Compound; Symmetry; Case; Functional; Remark; Principal ¹¹B hyperfine value (smallest in size) [MHz]; Principal ¹¹B hyperfine value (middle in size) [MHz]; Principal ¹¹B hyperfine value (largest in size) [MHz]; Core-polarization part of the isotropic ¹¹B hyperfine coupling [MHz]
HfSiO4; I41/amd; B on Si's site next to N on O's site, charge +3, spin 1/2, about C1 symmetry, nucleus: B with 4 O at 1.41 to 1.62 Å, part of the defect, 2.82 Å from the atom with the most spin; DFT-HSE06; in a test radical the isotropic part was over 25% off the all-electron value; -0.44; -0.54; 2.38; -0.02
cubic BN; -; Mg_B center, charge +1, spin 1, about C3v symmetry, nucleus: B with 4 N at 1.51 to 1.58 Å, 1.51 Å from the atom with the most spin, mean of 3 alike; DFT-HSE06; "probably depends on the cell's size; in a test radical the isotropic part was over 25% off the all-electron value"; -5.88; -6.96; -7.94; 0.40
wurtzite AlN; P63mc; B on Al's site next to interstitial N, charge 0, spin 1/2, about Cs symmetry, nucleus: B with 4 N at 1.51 to 1.64 Å, part of the defect, 1.51 Å from the atom with the most spin; DFT-HSE06; in a test radical the isotropic part was over 25% off the all-electron value; -13.4; -20.2; -21.6; 2.14